Calculated properties

[r²SCAN] P diffusion along the fcc Cu Σ3[11̄0](111) STGB (remark: this method missed its lab check): segregation energy from the Cu lattice interior, most stable bulk site as reference (negative = stable segregation) = -0.03 eV